Simulation summary

formula & case & theory & remark & energy required to break the bond at T = 0 K [eV] \\
\hline
the gas-phase dissociation Si(CH2tBu)F3 → Si(CH2tBu)F2 + F & - & r²SCAN-D4//ωB97X-D3(BJ) & not checked against measurements & 6.86 \\
MoBr(CO)2 + CO dissociation channel of the isolated MoBr(CO)3 molecule & - & B2GP-PLYP-D3(BJ)//ωB97X-D3(BJ) & not checked against measurements; a ground state's spin is unsure & 2.13 \\
InF3 + CO dissociation channel of the isolated InF3(CO) molecule & - & CCSD(T)//ωB97X-D3(BJ) & not checked against measurements & 0.49 \\
gas-phase dissociation ZnHEt → ZnH + C2H5 & - & PBE0-D3(BJ)//ωB97X-D3(BJ) & not checked against measurements & 2.71 \\
gas-phase dissociation MoCl(OEt) → Mo(OEt) + Cl & - & PBE0-D3(BJ)//ωB97X-D3(BJ) & not checked against measurements & 4.30 \\
vapor-phase elimination of atomic F from PdF4 to give PdF3 & - & B2GP-PLYP-D3(BJ)//ωB97X-D3(BJ) & not checked against measurements & 1.62 \\
vapor-phase elimination of atomic H from AsH(NH2) to give As(NH2) & - & CCSD(T)//ωB97X-D3(BJ) & not checked against measurements; a ground state's spin is unsure & 2.88 \\
gas-phase dissociation MeCpH → C6H7 (SMILES [CH2]C1=CC=CC1) + H & parent molecule: 1-methylcyclopentadiene & CCSD(T)//ωB97X-D3(BJ) & not checked against measurements & 3.51 \\